AlBa3S4Cl (space group Pnma) by r²SCAN+rVV10 → mean on-site interatomic force constant (IFC) for Ba 68 N/m, mean on-site interatomic force constant (IFC) for Al 241 N/m, mean on-site interatomic force constant (IFC) for S 112 N/m, mean on-site interatomic force constant (IFC) for Cl 37 N/m
BaCa3Te4 (space group P63/mmc) by r²SCAN+rVV10 → mean on-site interatomic force constant (IFC) for Ba 70 N/m, mean on-site interatomic force constant (IFC) for Ca 61 N/m, mean on-site interatomic force constant (IFC) for Te 69 N/m